Calculated properties

Formula	Symmetry	Case	Functional	Result
FeB-type TiSi	Pnma	(210) surface	r2SCAN	work function φ 4.4 eV
Ti8N2H	C2/m	-	isotropic Eliashberg theory in r2SCAN	T_c (isotropic Migdal–Eliashberg) 1.3 K